First-principles data

Sc₃PdGa₂ intermetallic, (101) film, ≈9-Å-thick layer, film plane {310} in the underlying cubic frame, outermost Ga exchanged for Al by DFT-PBEsol => work function 3.52 eV